{"formula": "HfSnO₃", "sg": "#160", "case": "-3% isotropic strain within the (0001) plane", "xc": "PBEsol", "static dielectric constant ε_0": 27}
{"formula": "ordered Na₀.₇₅Li₀.₂₅Cl", "sg": "#44", "xc": "PBEsol", "hole effective mass (harmonic mean over directions) [m_0]": 1.328, "G_Hill [GPa]": 5.74, "VRH-averaged elastic modulus E [GPa]": 15.81, "maximum phonon frequency at Γ (simulation cell) [cm^-1]": 289.7, "energy of mixing ΔE_mix (reference states: LiCl and NaCl, both in space group P63/mmc) [meV/atom]": 18.38, "isotropic Poisson ratio (VRH)": 0.377}
{"formula": "Sn2GeSi", "sg": "P-4m2", "case": "at 4 GPa", "xc": "TASK", "theoretical direct band gap [eV]": 1.022}
{"formula": "CdI2-type vanadium diiodide", "sg": "#164", "case": "ε_[11̄00] = -3%, uniaxial", "xc": "LDA", "magnetic moment [Bohr magnetons per atom]": 1.0}
{"formula": "Cu₃Ag₂Ir", "sg": "#10", "xc": "r2SCAN", "mass density [g/cm3]": 11.98, "mean distance to the closest neighbouring atom [Å]": 2.572, "a [Å]": 4.507, "length of lattice vector b [Å]": 2.733, "cell parameter along the c axis [Å]": 6.792, "angle between the a and c axes of the conventional cell [deg]": 97.58}
{"formula": "CuPtTi", "sg": "#187", "xc": "HSE06", "density of states within about 0.2 eV of the Fermi energy [states/eV per atom]": 0.736, "average band velocity magnitude at E_F [10⁵ m/s]": 5.173, "G_Hill [GPa]": 30.63, "VRH-averaged elastic modulus E [GPa]": 87.16, "stiffness matrix element C11 [GPa]": 270.4, "stiffness matrix element C12 [GPa]": 215.7}
{"formula": "Ti₄CN₂", "sg": "#139", "xc": "r2SCAN", "mass density [g/cm3]": 4.994, "mean distance to the closest neighbouring atom [Å]": 2.078, "a [Å]": 4.234, "cell parameter along the c axis [Å]": 8.587, "avg. 1NN shell distance (Ti site) [Å]": 2.115}
{"formula": "MAX-phase GaV₂C", "case": "-1.5% isotropic strain within the (0001) plane", "xc": "MS-PBEl", "density of states within about 0.2 eV of the Fermi energy [states/eV per atom]": 0.570, "strain-induced change in total energy [meV/atom]": 5.359, "⟨σ_∥⟩ (tension positive) [GPa]": -5.253}
{"formula": "ordered K₀.₂₅Na₀.₂₅Li₀.₅BeSb", "sg": "#12", "xc": "mBEEF", "remark": "doubtful: it includes the strain energy of another functional's geometry", "enthalpy of formation [eV per atom]": -0.3}
{"formula": "PtMo₃S₇Te", "sg": "#156", "xc": "HSE06+D3(BJ)", "stiffness matrix element C33 [GPa]": 74.62, "stiffness matrix element C44 [GPa]": 25.86, "isotropic Poisson ratio (VRH)": 0.234}
{"formula": "ZrNiF₆", "sg": "#225", "case": "+1.5% isotropic strain within the (001) plane", "xc": "PBE0-1/3", "lowest optical phonon frequency at Γ (imaginary shown as negative) [cm^-1]": 50.04}
{"formula": "Zn₂ZrSb", "sg": "#119", "xc": "PBEsol", "remark": "without LO-TO splitting", "highest Γ-point phonon frequency [cm^-1]": 205}
{"formula": "ordered HfS₁.₅Se₀.₅", "sg": "#164", "xc": "r2SCAN+D3(BJ)", "enthalpy of formation [eV per atom]": -1.8}
{"formula": "SnRh₃CaGe", "sg": "#187", "xc": "r2SCAN", "bulk modulus B [GPa]": 135}
{"formula": "Cu₂Ir", "sg": "#71", "xc": "r2SCAN-L", "enthalpy of formation [eV per atom]": 0.1}
{"formula": "CaCu2GaAl", "sg": "I-4m2", "xc": "PBEsol", "stiffness matrix element C33 [GPa]": 115.9, "stiffness matrix element C44 [GPa]": 40.38, "direction-averaged ω_p [eV]": 6.613, "ħω_p,ab [eV]": 7.040, "intraband plasma energy for polarisation parallel to the c axis [eV]": 5.663, "orientationally averaged ρλ figure of merit [10⁻¹⁶ Ω m²]": 9.139}
{"formula": "HfFePt2", "sg": "P4/mmm", "xc": "MACE-MPA-0 (machine-learned potential)", "maximum phonon frequency at Γ (simulation cell) [cm^-1]": 203.4}
{"formula": "ordered La₃Zn₁.₅Cd₀.₅", "sg": "#38", "xc": "r2SCAN+SOC", "enthalpy of formation [eV per atom]": -0.3}
{"formula": "CuRuNb₂", "sg": "#123", "xc": "PET-OMat-S (machine-learned potential)", "enthalpy of formation [eV per atom]": -0.1}
{"formula": "Hf₂BSe MAX phase", "case": "constrained to the Hf₂CSe lattice", "xc": "r2SCAN", "bulk resistivity at room temperature [μΩ-cm]": 23}
{"formula": "ordered K₂Se₀.₅Te₀.₅", "sg": "#123", "xc": "PBEsol", "theoretical direct band gap [eV]": 2.061}
{"formula": "IrFe₄", "sg": "#87", "xc": "r2SCAN", "volume [Å³/atom]": 12}
{"formula": "BiSeO", "sg": "#139", "xc": "r2SCAN+D4", "enthalpy of formation [eV per atom]": -0.9}
{"formula": "VMnIn2", "sg": "F-43m", "xc": "HSE06", "remark": "doubtful: the cell is unstable against strain in DFT", "stiffness matrix element C11 [GPa]": -59.18, "stiffness matrix element C12 [GPa]": 109.6, "stiffness matrix element C44 [GPa]": -2.65}